DFT results

When Cs2PbCdBr2Cl4 (P4/mmm) is calculated with PET-OMat-S (machine-learned potential), the E_form is -1.58 eV atom⁻¹.
Experimentally, Ta2O5 (β) has a formation enthalpy of -489 kcal/mol (powder, 298.15 K, combustion bomb calorimetry). We ran WC on tantalum(V) oxide (Pbam) (remark: doubtful: it includes the strain energy of another functional's geometry) and found that its E_form is -2.77 eV atom⁻¹.